compound; space group; case; theory; remark; result
LaCoIn5; P4/mmm; neutral La-on-In antisite (12-fold site), 28-atom cell; AM05; -; mean density of states in a window of roughly ±0.4 eV centred on EF 0.621 states/eV per atom
Ga₃RhY₂; P6₃/mmc, No. 194; -; r2SCAN+rVV10; -; formation enthalpy -0.83 eV per atom
AgSeSTaO7; Ama2; -; r2SCAN-L; doubtful: it includes the strain energy of another functional's geometry; ΔH_mix relative to AgSe₂TaO₇ (Cmcm) and AgS₂TaO₇ (Cmcm) 2.686 meV/atom
GaPd₂RhSc₄; R-3m, No. 166; -; MACE-MPA-0 (machine-learned potential); -; "G_VRH 38.86 GPa; polycrystalline Young's modulus (Hill) 102.7 GPa; c11 153.3 GPa; c12 74.18 GPa; c13 61.19 GPa; c33 164.1 GPa"
CuCN2; Cmcm; sheet, 2 layers; r2SCAN+D3(BJ); -; "nearest-neighbor distance averaged over all atoms 1.415 Å; vertical distance between the top and bottom atoms 4.602 Å; average spacing between adjacent layers 3.107 Å"
AgRhTi₄; -; (110) film, roughly 8 Å in thickness, outermost Rh sites occupied by Cu; PBEsol; -; work function 4.01 eV
BaNiSiGe; Pm; -; HSEsol; -; "mean density of states in a window of roughly ±0.4 eV centred on EF 0.432 states/eV per atom; ΔH_mix relative to BaNiGe₂ (Cmcm) and BaNiSi₂ (Cmcm) 4.904 meV/atom"
Sn₂SrAs₂; R-3m, No. 166; (11-20) face, 4.2 Å thick; HSE06; doubtful: it includes the strain energy of another functional's geometry; surface energy 0.51 J m⁻²